Computed values

At the HSE06 (relaxed in HSE06) level, an additional H2O unit in noncrystalline InGaZnO4 (present as the molecule or as two hydroxyl species) (at a site beside a void where it rests at charge 0 as two hydroxyls, with O bonded to Zn at 2.01 Å, Zn at 2.06 Å, In at 2.20 Å, and O bonded to Ga at 2.02 Å, In at 2.12 Å) (remark: a learned potential made the glass; not checked against measurements, and a related check on crystals missed; one site in one model) shows an energy of two hydroxyls relative to the intact molecule of -0.19 eV.